CaGa4NiPd2 (#166) by r2SCAN -> average Bader charge of Ca 1.40 e, average Bader charge of Ni -0.29 e, average Bader charge of Pd -0.86 e, average Bader charge of Ga 0.15 e